First-principles data

Y₄GaTeSe₂ [P2/m, No. 10], neutral vacancy on the Te sublattice, 32-atom supercell, elemental reference states by SevenNet-0 (machine-learned potential) => formation enthalpy 3.46 eV
In₄Ga₄S₃Se₅ [P3m1, No. 156], neutral Ga self-interstitial, 48-atom supercell, elemental reference states by SevenNet-0+D3(BJ) (machine-learned potential) => formation enthalpy 0.65 eV
NaRuBi₂O₆ [R3, No. 146], neutral Ru-on-Bi antisite defect (site 1 of 2), 30-atom supercell, elemental reference states by MS0 (remark: doubtful: it includes the strain energy of another functional's geometry) => formation enthalpy 1.08 eV
BaZnIn [C2/m], neutral In interstitial, 24-atom cell, from the pure elements by r²SCAN => formation enthalpy -0.12 eV
CdZn₃STe₃ [Pmm2, No. 25], neutral vacancy on the Cd sublattice, 32-atom supercell, elemental reference states by r²SCAN => formation enthalpy 2.46 eV
Cr₃As [Pm-3n, No. 223], neutral C at an interstitial site, 32-atom supercell, elemental reference states by HSE06 (remark: doubtful: it includes the strain energy of another functional's geometry) => formation enthalpy 3.92 eV
SrCa₂Ag₉ [C2/m, No. 12], neutral Ca self-interstitial, 36-atom supercell, elemental reference states by optB88-vdW (remark: doubtful: it includes the strain energy of another functional's geometry) => formation enthalpy 1.97 eV
Ga₂AlB₅N₈ [Pm, No. 6], neutral Li at an interstitial site, 32-atom supercell, elemental reference states by HSE06 (remark: doubtful: it includes the strain energy of another functional's geometry) => formation enthalpy 3.29 eV